Computed values

PET-OMat-S (machine-learned potential) run on tetragonal CuAgYBaO5 [P4mm, tetragonal], -0.5% biaxial strain in the (001) plane finished: volume = 14 Å³ per atom
DFT-PBEsol run on orthorhombic PdPtSi2 [Pmn2_1, orthorhombic], -2% uniaxial strain along [100] finished: density of states within about 0.2 eV of the Fermi level = 0.235 states/eV per atom, energy relative to the unstrained cell = 2.371 meV/atom, uniaxial stress, positive in tension = -2.635 GPa
DFT-PBEsol run on orthorhombic WVTaN3 [Amm2, orthorhombic], at 3 GPa finished: density of states within about 0.2 eV of the Fermi level = 0.394 states/eV per atom
MACE-MPA-0 (machine-learned potential) run on orthorhombic ordered W0.5Mo0.5 [Cmmm, orthorhombic], -1.2% biaxial strain in the (001) plane (remark: without LO-TO splitting) finished: highest zone-center phonon = 236 cm⁻¹
DFT (LDA) run on Sc3InAlN5 [R3m] (remark: doubtful: it includes the strain energy of another functional's geometry) finished: formation energy = -1.6 eV per atom
DFT-PBEsol run on tetragonal ordered Ga0.8Al0.2As [I-4, tetragonal] finished: hole mass (harmonic mean over directions) = 0.105 m_e
DFT-PBEsol run on Mo2CoCu [Pmm2], at 8 GPa finished: lattice constant a = 2.584 Å, lattice constant b = 4.231 Å, lattice constant c = 4.583 Å, density = 10.42 g/cm³, mean distance to the nearest neighbour = 2.565 Å, mean distance from the Co site to its 12 nearest neighbours = 2.601 Å
DFT-PBEsol run on tetragonal NiCoFe6 [P4/mmm, tetragonal] finished: spin polarisation near the Fermi level = -38.59 %, largest spin moment on one atom = 2.555 μB
vdW-DF-C09 run on VOCl, atomically thin sheet finished: work function = 5.3 eV
DFT-PBEsol run on orthorhombic WTa [Cmmm, orthorhombic] finished: density = 18.36 g/cm³, mean distance to the nearest neighbour = 2.764 Å, lattice constant a = 3.204 Å, lattice constant b = 4.571 Å, lattice constant c = 4.505 Å, mean distance from the W site to its 8 nearest neighbours = 2.778 Å
MACE-MPA-0 (machine-learned potential) run on Sn2CGe [P3m1] finished: lowest optical phonon at the zone centre (negative if imaginary) = 34.61 cm⁻¹
DFT-r2SCAN run on trigonal TiSiC2 [P3m1, trigonal], +1% biaxial strain in the (0001) plane finished: hole mass (harmonic mean over directions) = 0.662 m_e, energy relative to the unstrained cell = 2.519 meV/atom, mean in-plane stress, positive in tension = 3.903 GPa
DFT (LDA) run on orthorhombic Al3PAs2 [Imm2, orthorhombic], +1% uniaxial strain along [010] finished: electron effective mass = 0.34 electron masses
revPBE run on trigonal ordered Ga0.875Al0.125P [P3m1, trigonal], -3% biaxial strain in the (0001) plane finished: electron effective mass = 0.32 electron masses
GFN1-xTB (tight binding) run on rhombohedral ordered Ge0.2Si0.8 [R3m, rhombohedral], +2% biaxial strain in the (10-10) plane (remark: doubtful: the gap is so narrow that the bands may be inverted) finished: hole mass (harmonic mean over directions) = 0.278 m_e
DFT-r2SCAN run on rhombohedral ordered K0.5Li0.5NbO3 [R3m, rhombohedral], +1.6% biaxial strain in the (0001) plane finished: electron effective mass = 1.85 electron masses